Computed values

We ran r2SCAN+rVV10 on C₁₈H₁₄CuN₈ [P-1] and found that its copper phonon band centre is 184 cm^-1, its carbon phonon band centre is 833 cm^-1, its nitrogen phonon band centre is 615 cm^-1 and its hydrogen phonon band centre is 1644 cm^-1. When holes in the valence band of ScCl₃ [R-3] is calculated with r2SCAN + SOC, the peak relaxation-time-normalized power factor at 300 K is 8.8 ×10¹⁰ W/(m K² s), the peak relaxation-time-normalized power factor at 600 K is 18 ×10¹⁰ W/(m K² s) and the peak relaxation-time-normalized power factor at 900 K is 24 ×10¹⁰ W/(m K² s).